DFT results

Ti5CSb3 [P63/mcm, #193] by r²SCAN -> mean interband ε2 from 800 to 2500 nm 35